First-principles data

r2SCAN+rVV10 predicts that the reaction Y-O + HBr → Y-Br + H-O of one molecule with one Y-O bond in Y2O3 in non-crystalline form (at one 2.2 Å bond picked as typical, with the attacked Y bonded to 6 O, and the leaving O to 4 Y at angles of 104°, 106° and 134° to the bond, before the molecule comes) (remark: a learned potential made the glass) has a q_Bader(attacked Y) of 2.21 e and a Bader charge on the leaving O atom of -1.44 e.